An H atom (neighbours In at 1.69 Å (which has 4 O); nearest O at 2.55 and 2.58 Å) at an O vacancy holding two H (charge 0; as two H on metals; the missing O was bonded to 2 In and 2 Zn; nearest metals In at 2.0 Å, Zn at 2.2 Å, In at 2.3 Å, Zn at 2.5 Å and Zn at 3.5 Å) in amorphous InGaZnO4 of low density (5.53 g/cm³) was studied in LAK on r2SCAN geometries (remark: such values missed their lab check, which had only other elements; a learned potential made the glass), where its nuclear quadrupole coupling constant C_Q of ²H equals 0.069 MHz and its electric field gradient asymmetry parameter equals 0.03.